Calculated properties

- bilayer of GaSe-type GaInTe2 (Te-Ga-In-Te from the bottom) on GaSe-type GaInTe2 (Te-In-Ga-Te from the bottom) sliding from AbbA BccB to AbbA CaaC stacking, atomic planes listed from the bottom, A/B/C for anions and a/b/c for cations: rev-vdW-DF2 (remark: the same calculation in r2SCAN+rVV10 missed its lab check; sensitive to the choice of valence shells) domain wall width w$_{shear}$ (FK model) 3.35 nm